Simulation summary

crystal & case & theory & remark & result \\
\hline
Cl-passivated Si(110) & reaction H2(g) + Cl* → H* + HCl(g) (exchange with a surface group; the two bonds swap partners) at a surface Si atom, lateral cell area of 1.25 nm² & r2SCAN+rVV10 & includes the strain of a crowded layer & ZPE correction to the activation barrier, relative to the adsorbed state 0.06 eV; ZPE correction to the transition state energy, referenced to the separated reactants 0.09 eV; zero-point vibrational contribution to ΔE_ads in the pre-reaction state 0.03 eV; ΔZPE of reaction (separated reactants → separated products) 0.08 eV \\
amorphous SiO₂ surface with an OH density of 4.1 nm⁻² & etch step (*O)2Si(OH)2 + HCl(g) → (*O)SiCl(OH)2 + *OH (HCl breaking the Si-O back bond), Si site with initial Si–O bond lengths of 1.60, 1.63, 1.64 and 1.64 Å, cell area 1.45 nm² & r2SCAN+rVV10 & one patch of a glass that a learned potential made; one site of one small amorphous model; the surface is metastable, as it has a lower form & ZPE correction to the activation energy from the adsorbed state 0.06 eV; ZPE correction to the transition-state energy (vs. separated reactants) 0.11 eV; change in zero-point energy on adsorption, before reaction 0.05 eV; zero-point contribution to the reaction energy, referenced to the separated reactants and taken to the product 0.10 eV \\